First-principles data

Calculations on CuIn<sub>2</sub>Rh<sub>3</sub> in P4/mmm with r2SCAN meta-GGA yield a calculated band gap E<sub>g</sub> of 0.00 eV.
Calculations on Ag<sub>8</sub>BaPd<sub>4</sub> in I4/mmm with r2SCAN meta-GGA yield a lightness in the CIE L*a*b* color space of 77, a color coordinate a* of 3, a b* (CIELAB color) of 4 and a C* of 5.
With r2SCAN meta-GGA, we obtain for MgO<sub>6</sub>RhY<sub>2</sub> in P2<sub>1</sub>/c a NN Rh–O separation of 1.98 Å, a NN Mg–O separation of 2.04 Å and a NN Y–O separation of 2.25 Å.
With r2SCAN meta-GGA, we obtain for Ca7TiN6 in Ibam a stiffness matrix element C<sub>44</sub> of 51.8 GPa, a stiffness matrix element C<sub>55</sub> of 42.5 GPa and a stiffness matrix element C<sub>66</sub> of 46.8 GPa.
With r2SCAN meta-GGA, we obtain for Nb2Ru3Ge2 in R3m an average partial charge on niobium by Bader partitioning of 1.33 e, an average partial charge on ruthenium by Bader partitioning of -0.82 e and an average partial charge on germanium by Bader partitioning of -0.11 e.
With r2SCAN meta-GGA, we obtain for the 99Ru Mössbauer spectrum of BiRuS in P2<sub>1</sub>/c a chemical isomer shift of Ru relative to ruthenium metal of -0.54 mm/s, an e²qQ for Ru of -0.48 mm/s, a Ru-site V<sub>zz</sub> of -6.22 ×10²¹ V/m² and a η<sub>Q</sub>(Ru) of 0.15.
With r2SCAN meta-GGA, we obtain for Ca<sub>8</sub>Mg<sub>2</sub>Pd in C2/m a stiffness matrix element C<sub>46</sub> of 3.2 GPa.
Calculations on Au<sub>6</sub>PdSn in Amm2 with r2SCAN meta-GGA yield a minimum Au–Au interatomic distance of 2.81 Å and a NN Pd–Sn separation of 2.85 Å.
Calculations on Zr3Rh2Au3 in P-62m with r2SCAN meta-GGA yield a 450 nm reflectance of 50 %, a 550 nm reflectance of 41 %, a 633 nm reflectance of 55 % and a 650 nm reflectance of 56 %.
With r2SCAN meta-GGA, we obtain for Ag<sub>4</sub>GaSn<sub>3</sub>Sr<sub>2</sub> in P-4m2 a Sr 4d partial density of states at the Fermi level per eV per Sr atom of 0.42, an Ag 4d partial density of states at the Fermi level per eV per Ag atom of 0.081, a Ga 4s partial density of states at the Fermi level per eV per Ga atom of 0.11, a Ga 4p partial density of states at the Fermi level per eV per Ga atom of 0.52, a Sn 5s partial density of states at the Fermi level per eV per Sn atom of 0.041 and a Sn 5p partial density of states at the Fermi level per eV per Sn atom of 0.66.
Calculations on CuGe<sub>2</sub>La in Cmcm with r2SCAN meta-GGA yield a 450 nm reflectance of 49 %, a 550 nm reflectance of 55 %, a 633 nm reflectance of 56 % and a 650 nm reflectance of 56 %.
With r2SCAN meta-GGA, we obtain for Rb2PtRh2S4 in Fmmm a magnetization M of 0.00 μB/atom.